First-principles data

| crystal | theory | result |
|---|---|---|
| R-3m KLuS2(10-14) on P3221 SiO2(10-10) | r2SCAN+rVV10 | shortest distance across 2.00 Å |
| OsAs2(101) [Pnnm]/InAs(100) [F-43m] interface | r2SCAN+rVV10 | shortest distance across 2.35 Å; interface dipole -0.420 eV |
| Ag(110) [Fm-3m]/GdScO3(001) [Pnma] interface | r2SCAN+rVV10 | shortest distance across 2.21 Å; interface dipole -0.0552 eV |
| Hf(0001) [P6_3/mmc]/BaS(100) [Fm-3m] interface, coincidence cell 2 | r2SCAN+rVV10 | shortest distance across 2.63 Å; interface dipole 2.79 eV |
| TaSi2(10-10) [P6_422]/CaZrO3(001) [Pnma] interface | r2SCAN+rVV10 | shortest distance across 1.74 Å; interface dipole 1.05 eV |
| Cmcm SrSn(111) on C2/c SrAl4O7(110) | r2SCAN+rVV10 | shortest distance across 2.34 Å; interface dipole 0.780 eV |
| Co(0001) [P6_3/mmc]/BaNb2O6(001) [C222_1] interface | r2SCAN+rVV10 | shortest distance across 1.93 Å; interface dipole 0.401 eV |
| P42/mnm IrO2(101) on P42/mnm TiO2(101) | r2SCAN+rVV10 | shortest distance across 1.97 Å; interface dipole -0.308 eV |
| P63/mmc Mg(0001) on P63/mmc CaIn2P2(0001) | r2SCAN+rVV10 | shortest distance across 2.88 Å; interface dipole -0.478 eV |
| Pm-3m Ti3InN(110) on R-3m KLuS2(10-14) | r2SCAN+rVV10 | shortest distance across 2.33 Å; interface dipole 1.07 eV |
| MoP(0001) [P-6m2]/Sr3P2O8(0001) [R-3m] interface | r2SCAN+rVV10 | shortest distance across 2.57 Å; interface dipole 3.62 eV |
| Pm-3m TiRu(111) on P21/c Ba2Bi2O5(10-1) | r2SCAN+rVV10 | shortest distance across 1.81 Å; interface dipole 1.75 eV |
| LaMg2(100) [Fd-3m]/RbHgF3(100) [Pm-3m] interface, coincidence cell 2 | r2SCAN+rVV10 | shortest distance across 1.84 Å |
| FeAl6(001) [Cmcm]/GeO2(10-11) [P3_121] interface | r2SCAN+rVV10 | shortest distance across 1.76 Å |
| Au(100) [Fm-3m]/SiSe2(110) [Ibam] interface | r2SCAN+rVV10 | shortest distance across 2.72 Å; interface dipole 1.13 eV |
| IrO2(100) [P4_2/mnm]/Ga2O3(10-11) [R-3c] interface | r2SCAN+rVV10 | shortest distance across 1.84 Å; interface dipole -0.126 eV |
| NbTe4(100) [P4/mcc]/MoS2(0001) [P6_3/mmc] interface, coincidence cell 2 | r2SCAN+rVV10 | shortest distance across 3.40 Å; interface dipole -0.150 eV |
| Ag(111) [Fm-3m]/Ca3VN3(010) [Cmcm] interface | r2SCAN+rVV10 | shortest distance across 2.44 Å; interface dipole 2.22 eV |
| CaMg2Sb2(10-11) [P-3m1]/SiC2N4(111) [Pn-3m] interface, coincidence cell 2 | r2SCAN+rVV10 | shortest distance across 1.99 Å |
| P-6m2 TaN(10-10) on F-43m LiZnN(110), fit 2 | r2SCAN+rVV10 | shortest distance across 1.95 Å; interface dipole 2.29 eV |
| Al(111) [Fm-3m]/YOF(0001) [R-3m] interface | r2SCAN+rVV10 | shortest distance across 1.92 Å; interface dipole 0.870 eV |
| Fm-3m YB12(100) on Fd-3m Si(100) | r2SCAN+rVV10 | shortest distance across 2.18 Å; interface dipole 0.527 eV |
| Al(110) [Fm-3m]/LiAlSi(110) [F-43m] interface | r2SCAN+rVV10 | shortest distance across 2.45 Å; interface dipole 0.371 eV |
| Sr3SiO(100) [Pnma]/SiO2(100) [P4_12_12] interface | r2SCAN+rVV10 | shortest distance across 2.29 Å |